Simulation summary

Task: estimate the MACE-MPA-0 (machine-learned potential) result for monoclinic ordered Hg$_{0.5}$Zn$_{0.5}$S$_{0.625}$Se$_{0.375}$ (space group Cm) (under uniaxial strain of +3% in the [100] direction).
Answer: volume per atom 25.0 Å³ per atom